DFT results

[r2SCAN+rVV10] single Au atom on freestanding pristine monolayer 1T-ZrS2, at the preferred binding site (remark: the spin state depends on the k-mesh): local magnetic moment on the Au atom from Hirshfeld partitioning = 0.02 Bohr magnetons, total magnetization = 1 Bohr magnetons